Within SevenNet-l3i5+D3(BJ) (machine-learned potential), AgHg3SbO6 (space group R-3c) is found to have an E_f of -0.67 eV atom⁻¹.
Hf4PtPd (space group P4/mmm) was studied in PET-OMat-S (machine-learned potential), where its E_f equals -0.64 eV atom⁻¹.
Within r2SCAN+rVV10, the (010) surface of Mg2ZrO4 (space group C2/m) (5.0 Å film) is found to have a surface energy of 1.90 J/m2.
a (110)-oriented nickel monoboride surface (space group I41/amd) (4.1 Å thick film) was studied in DFT-PBEsol, where its surface energy equals 1.77 J/m2.
Within EAM (force field), a (100)-oriented Au3Cu7 surface (space group C2/m) (19.9 Å thick film) is found to have a surface energy of 1.64 J/m2.
Within DFT-r2SCAN, a (11-20)-oriented BaHfAu2Ga2 surface (space group P-6m2) (6.7 Å thick film) is found to have a surface energy of 1.19 J/m2.
Within DFT-PBEsol, a (001)-oriented Ta8Pt surface (space group Fmmm) (13.6 Å thick film) is found to have a surface energy of 2.99 J/m2.
Within r2SCAN+SOC, a neutral Zn-on-Pd antisite defect in LaPdZnGe2 (space group I-4m2) (25-atom supercell, elemental reference states) (remark: doubtful: it includes the strain energy of another functional's geometry) is found to have an E_form of 1.13 eV.
Pt substituting for Ta (site 3 of 3) in TaSe2 (space group P-6m2) (25% Pt) was studied in r2SCAN+D3(BJ), where its lattice constant a equals 3.482 Å, its unit-cell parameter c equals 24.63 Å, its average nearest-neighbor distance at the 6-coordinate dopant site equals 2.523 Å and its relative change in volume per atom equals -2.213 %.
Within DFT-PBEsol, Mo2Sn3Te10 (space group C2/m) is found to have a mean density of states in a window of roughly ±0.4 eV centred on E_F of 0.578 states/eV per atom.
RuPt4Pd (space group P4/mmm) was studied in DFT-HSE06 (remark: doubtful: the cells may be in different spin or electronic states, so their differences needn't come from the stated change), where its mean density of states in a window of roughly ±0.4 eV centred on E_F equals 0.922 states/eV per atom.
sodium lanthanum titanate (space group R3) was studied in DFT-HSE06, where its calculated maximum bandgap in the neighbourhood of the Fermi energy equals 3.809 eV and its calculated electronic gap between occupied and empty levels equals 3.809 eV.